ωB97M-V//ωB97X-D3(BJ) run on gaseous SiH(OMe), name: hydrido(methoxo)silicon (remark: not checked against measurements) finished: vertical ionization energy = 8.98 eV, adiabatic ionization energy = 8.43 eV, vertical electron affinity = 0.08 eV, adiabatic electron affinity = 0.27 eV, anion vertical detachment energy = 0.41 eV